monoclinic Cl4Hf (No. 15) by PBE+D3(BJ) (remark: doubtful) → cell length b 7.330 Å
In2AlAs3 (P3m1) by DFT-PBEsol → unit-cell parameter a 4.204 Å, lattice parameter c 10.29 Å, volumetric mass density 5.073 g cm⁻³, average nearest-neighbor distance ⟨d_NN⟩ 2.540 Å, shortest bond length from In to its first coordination sphere 2.601 Å, distance from In to its farthest first-shell neighbor 2.638 Å
trirutile O6Ta2Zn by PET-OMat-S (machine-learned potential) (remark: without LO-TO splitting) → highest phonon wavenumber at q = 0 (without LO–TO splitting) 853 1/cm
trigonal ordered In0.5Al0.5P0.5As0.5 (No. 156), on the lattice of InGaPAs by DFT (LDA) → lowest zone-centre optic mode frequency (negative when imaginary) 59.99 1/cm